Calculated properties

| crystal | symmetry | case | theory | remark | result |
|---|---|---|---|---|---|
| wurtzite AlN | P63mc | vacancy–gallium defect pair (V_Al–Ga_Al), charge -1, spin 1, about C1 symmetry, nucleus: N with 3 Al at 1.87 to 1.89 Å, with the most spin | DD-PBE0 on HSE06 geometries | - | isotropic ¹⁴N hyperfine coupling a 14.7 MHz; axial ¹⁴N hyperfine coupling b (A∥ = a + 2b) 18.3 MHz; quadrupole coupling eQVzz/h of ¹⁴N 5.39 MHz; net spin on the atom (in its Voronoi cell) 0.809 electrons |
| beta-Si3N4 | P63/m | hafnium–aluminum defect pair (Hf_Si–Al_Si), charge 0, spin 1/2, about Cs symmetry, nucleus: N with 1 Si at 1.72 Å, 1 Al at 1.86 Å and 1 Hf at 2.02 Å, with the most spin | r2SCAN on HSE06 geometries | in a test radical the isotropic part was over 25% off the all-electron value | isotropic ¹⁴N hyperfine coupling a 36.8 MHz; axial ¹⁴N hyperfine coupling b (A∥ = a + 2b) 30.8 MHz |
| Si2N2O | Cmc21 | nitrogen–boron defect pair (N_O–B_Si), charge +1, spin 1/2, about C1 symmetry, nucleus: N with 1 N at 1.53 Å and 1 Si at 1.75 Å, part of the defect and with the most spin | DD-PBE0 on HSE06 geometries | - | isotropic ¹⁴N hyperfine coupling a 22.7 MHz; axial ¹⁴N hyperfine coupling b (A∥ = a + 2b) 42.8 MHz; quadrupole coupling eQVzz/h of ¹⁴N -6.40 MHz; net spin on the atom (in its Voronoi cell) 0.863 electrons |
| BN | F-43m | vacancy–beryllium defect pair (V_N–Be_B), charge -1, spin 1/2, about Cs symmetry, nucleus: N with 4 B at 1.54 to 1.56 Å, 1.54 Å from the atom with the most spin, mean of 2 alike | DD-PBE0 on HSE06 geometries | - | isotropic ¹⁴N hyperfine coupling a 4.37 MHz; axial ¹⁴N hyperfine coupling b (A∥ = a + 2b) 1.33 MHz; quadrupole coupling eQVzz/h of ¹⁴N 0.18 MHz; net spin on the atom (in its Voronoi cell) 0.023 electrons |